First-principles data

[HSEsol] CaAuAl2 in Cmcm: average DOS within approximately ±0.2 eV of the Fermi level = 0.251 states/eV per atom
[vdW-DF] TaRuP in Pnma, neutral Ru-on-Ta antisite, 24-atom cell: average DOS within approximately ±0.4 eV of the Fermi level = 0.403 states/eV per atom